Computed values

Crystal	Method	Mean Bader partial charge of Ag [e]	Mean Bader partial charge of Cu [e]
chemically disordered fcc Ag0.917Cu0.083	r²SCAN	-0.01	0.11